Computed values

Al4 Ga2 P3 Sb3 (P-4m2), ordered P-4m2 structure with 44% unlike-atom pairs
functional: PBE0-1/3
remark: doubtful: it includes the strain energy of another functional's geometry
energy relative to the P-4m2 order with 22% unlike pairs: 0.523 meV/atom

Hg3 S2 Se1 (P-4m2), ordered P-4m2 structure with 44% unlike-atom pairs
functional: hybrid DFT (HSE06)
remark: doubtful: it includes the strain energy of another functional's geometry
energy relative to the P-4m2 order with 22% unlike pairs: 0.666 meV/atom